Computed values

When a Ga atom (bonded to 4 O; 3.43 Å from the defect) at an O vacancy holding one H (charge +1; as H on metal; the missing O was bonded to 1 In and 2 Ga; nearest metals Ga at 1.5 Å, Ga at 2.0 Å, In at 2.5 Å, In at 3.2 Å and Ga at 3.6 Å) in melt-quenched amorphous InGaZnO$_4$ (quench rate 3 K/ps) is calculated with HSE06 on r2SCAN geometries (remark: such values missed their lab check; a learned potential made the glass; includes a lasting rearrangement of the glass), the quadrupole coupling C_Q of ⁷¹Ga is 17.8 MHz.